monoclinic Hf$_6$C$_5$ (C2/m), $\mathrm{Cl_{C}}$ center (site 1 of 3), 6.67% Cl substitution
functional: DFT-PBEsol
density of states N(E) averaged over approximately E$_F$ ± 0.4 eV: 0.269 states/eV per atom

orthorhombic Ta$_2$NbSi$_6$ (C222)
functional: PET-OMAD-S (machine-learned potential)
Voigt–Reuss–Hill shear modulus: 124.3 GPa
Young's modulus (Voigt–Reuss–Hill average): 300.9 GPa
ν$_H$: 0.211
aggregate compressional wave velocity V$_P$: 6.501 km/s
polycrystalline shear wave velocity: 3.936 km/s
Debye temperature from elastic constants: 533.2 K

monoclinic B$_3$N$_2$As (C2/m), (100) surface plane, thickness t = 5.4 Å
functional: DFT-PBE
average nearest-neighbor distance: 1.598 Å
geometric slab thickness excluding atomic radii: 3.678 Å
shortest nearest-neighbor distance: 1.464 Å

rhombohedral indium sesquioxide, (0001) surface plane, thickness t = 9.8 Å
functional: PBE0@PBE
calculated energy gap: 3.40 eV
experiment: bulk In2O3 (corundum type, R-3c): band gap 3.0 eV (approximate)

monoclinic GeSiO$_4$ (P2$_1$/c)
functional: HSEsol
calculated energy gap: 4.64 eV

MgGeAs2 (Pna21), (010) surface, 8.4 Å film
functional: PBEsol+D3
remark: doubtful: it includes the strain energy of another functional's geometry
surface energy: 0.70 J/m2

cubic Mg$_3$CdS$_4$ (Pm-3m)
functional: DFT-r2SCAN
volume per atom: 18.4 Å^3/atom

Hf2VNbN4 (Pmm2)
functional: DFT-PBEsol
unit-cell edge length a: 2.998 Å
unit-cell edge length b: 5.359 Å
unit-cell edge length c: 5.176 Å
crystallographic density D$_x$: 11.12 g/cm3
average nearest-neighbor distance: 2.162 Å
mean V–neighbor distance (6 nearest neighbors): 2.141 Å